First-principles data

Calculations on a neutral Se vacancy (site 4 of 7) in BaAl4Se7 in Pc (24-atom cell, from the pure elements) with vdW-DF2 (remark: doubtful: it includes the strain energy of another functional's geometry) yield a formation energy E_f of 2.55 eV.

Calculations on a neutral Ca vacancy (next to 2 Au and 5 Ga) in Ca4AuGa3 in Pmm2 (32-atom cell, from the pure elements) with r²SCAN+rVV10+SOC (remark: doubtful: it includes the strain energy of another functional's geometry) yield a formation energy E_f of 2.50 eV.

With HSE06, we obtain for neutral interstitial oxygen in La₃Ru₂Zn₉ in C2/m (28-atom supercell, referenced to the pure elements) (remark: doubtful: it includes the strain energy of another functional's geometry) a formation energy E_f of -3.52 eV.

Calculations on a neutral vacancy on the aluminum sublattice (site 3 of 3) in In₂Al₅Sb₇ in I-4m2 (28-atom supercell, referenced to the pure elements) with SOGGA yield a formation energy E_f of 2.14 eV.

With r²SCAN+rVV10, we obtain for a neutral silver antisite on the titanium site (next to 8 Al, 2 Ni and 2 Ti) in Ti₄NiAgAl₆ in Imm2 (24-atom supercell, referenced to the pure elements) (remark: doubtful: it includes the strain energy of another functional's geometry) a formation energy E_f of 1.89 eV.

Calculations on a neutral gallium antisite on the aluminum site (site 1 of 2) in Ga₆Al₂P₃As₅ in Pm (32-atom supercell, referenced to the pure elements) with HSE06 (remark: doubtful: it includes the strain energy of another functional's geometry) yield a formation energy E_f of 0.35 eV.

With HSE06, we obtain for a neutral vacancy on the tellurium sublattice (next to 2 Bi, 3 Na and 1 Sb) in Na₂BiSbTe₄ in P2/m (32-atom supercell, referenced to the pure elements) (remark: doubtful: it includes the strain energy of another functional's geometry) a formation energy E_f of 1.94 eV.

Calculations on a neutral germanium antisite on the silicon site (site 1 of 6) in ordered Sn₀.₃Ge₀.₁Si₀.₆ in Cm (30-atom supercell, referenced to the pure elements) with LDA (remark: doubtful: it includes the strain energy of another functional's geometry) yield a formation energy E_f of -0.13 eV.

Calculations on a neutral germanium antisite on the tin site in SnGe₁₀Si in P3m1 (48-atom supercell, referenced to the pure elements) with LDA (remark: doubtful: it includes the strain energy of another functional's geometry) yield a formation energy E_f of -0.13 eV.

With PBEsol, we obtain for a neutral vacancy on the silver sublattice in Co₅NiAgCu in P2 (32-atom supercell, referenced to the pure elements) a formation energy E_f of 0.80 eV.

With r2SCAN, we obtain for a neutral In interstitial in Ca5In in P4/mmm (24-atom cell, Ca-rich) a formation energy E_f of 1.12 eV.

Calculations on a neutral vacancy on the cobalt sublattice (11-fold site) in Hf₂Co₁₂Si₇ in P-6 (42-atom supercell, referenced to the pure elements) with PBEsol (remark: doubtful) yield a formation energy E_f of 1.35 eV.

With PBEsol, we obtain for a neutral vacancy on the zinc sublattice (site 3 of 4) in Ta₃MoZn₈ in P3m1 (36-atom supercell, referenced to the pure elements) a formation energy E_f of 1.95 eV.

Calculations on a neutral vacancy on the silicon sublattice (next to 2 Mo, 5 Si and 3 W) in W₂Mo₂GeSi₇ in Cm (36-atom supercell, referenced to the pure elements) with HSE06 (remark: doubtful: it includes the strain energy of another functional's geometry) yield a formation energy E_f of 3.42 eV.

With vdW-DF3-opt1, we obtain for a neutral vacancy on the sulfur sublattice (site 4 of 4) in NbWS₂Se₂ in Cm (24-atom supercell, referenced to the pure elements) (remark: doubtful: it includes the strain energy of another functional's geometry) a formation energy E_f of 3.76 eV.

Calculations on a neutral vacancy on the zinc sublattice in ZnPVO₅ in C2/c (32-atom supercell, referenced to the pure elements) with HSE06 yield a formation energy E_f of 2.47 eV.

With revTPSS, we obtain for a neutral indium antisite on the platinum site in Y₂Pt₂In₃ in C2/m (28-atom supercell, referenced to the pure elements) (remark: doubtful: it includes the strain energy of another functional's geometry) a formation energy E_f of 1.58 eV.

With r²SCAN+rVV10, we obtain for a neutral Cl vacancy in Ba4As2ClI in P2/m (32-atom cell, from the pure elements) a formation energy E_f of 4.82 eV.

Calculations on a neutral Se vacancy (site 5 of 5) in CdZn5SSe5 in P3m1 (36-atom cell, from the pure elements) with PBEsol yield a formation energy E_f of 3.29 eV.

With PET-OMat-S (machine-learned potential), we obtain for a neutral Sb-on-Ga antisite in Ga2AlPSb2 in I-4m2 (30-atom cell, from the pure elements) a formation energy E_f of 1.37 eV.

Calculations on the neutral germanium self-interstitial in ScGe in Pnma (32-atom supercell, Sc-rich conditions) with LDA (remark: doubtful: it includes the strain energy of another functional's geometry) yield a formation energy E_f of 4.16 eV.

With HSE06, we obtain for a neutral germanium antisite on the magnesium site in MgRuCoGe in F-43m (32-atom supercell, referenced to the pure elements) (remark: doubtful: it includes the strain energy of another functional's geometry) a formation energy E_f of -0.94 eV.

With LDA, we obtain for a neutral Ba vacancy (site 2 of 2) in Ba2In2O5 in C2/c (36-atom cell, from the pure elements) (remark: doubtful: it includes the strain energy of another functional's geometry) a formation energy E_f of 9.16 eV.

Calculations on a neutral vacancy on the germanium sublattice (site 2 of 2) in Mg₂Ge in P31m (27-atom supercell, Ge-rich conditions) with MACE-MPA-0 (machine-learned potential) yield a formation energy E_f of 1.25 eV.

Calculations on neutral interstitial carbon in Ni₃Fe in Cm (32-atom supercell, Ni-rich conditions) with PBEsol yield a formation energy E_f of 0.80 eV.

With MACE-MPA-0 (machine-learned potential), we obtain for a neutral vacancy on the gold sublattice (9-fold site) in SrMg₆Au₄ in P-6m2 (33-atom supercell, referenced to the pure elements) a formation energy E_f of 2.19 eV.

Calculations on a neutral vacancy on the yttrium sublattice (next to 1 Bi, 2 P and 3 Te) in Y₆BiP₂Te₃ in P-1 (36-atom supercell, referenced to the pure elements) with r²SCAN+SOC (remark: doubtful: it includes the strain energy of another functional's geometry) yield a formation energy E_f of 2.55 eV.

Calculations on a neutral vacancy on the hafnium sublattice (14-fold site) in Hf₆Zr₂Mn in P-62m (27-atom supercell, referenced to the pure elements) with LDA (remark: doubtful: it includes the strain energy of another functional's geometry) yield a formation energy E_f of 3.32 eV.

With PET-OMat-S (machine-learned potential), we obtain for a neutral rhodium antisite on the magnesium site (site 2 of 2) in Mg₂FeRh₄Ge in P4/mmm (32-atom supercell, referenced to the pure elements) a formation energy E_f of 2.00 eV.

With MS0, we obtain for a neutral molybdenum antisite on the aluminum site in ordered W₀.₅Mo₂.₅Al in P-4m2 (32-atom supercell, referenced to the pure elements) (remark: doubtful: it includes the strain energy of another functional's geometry) a formation energy E_f of 1.80 eV.

With r2SCAN, we obtain for a neutral Se vacancy (site 3 of 4) in NaTi5Se8 in C2/m (28-atom cell, from the pure elements) a formation energy E_f of 3.54 eV.

Calculations on a neutral vacancy on the magnesium sublattice (next to 2 Bi, 4 Mg and 6 Sn) in Mg₆Sn₅Bi in C2/m (24-atom supercell, referenced to the pure elements) with r2SCAN (remark: doubtful) yield a formation energy E_f of 0.21 eV.